We ran r2SCAN on Y3Ag2Sn (Cmmm) and found that its color coordinate L* is 75, its a* (CIELAB colour) is -1, its CIELAB b* is 5 and its chroma in the CIE L*a*b* colour space is 5.
When hexagonal Ta2MnSi3 (P63/mmc) is calculated with r2SCAN, the bulk modulus is 228 GPa.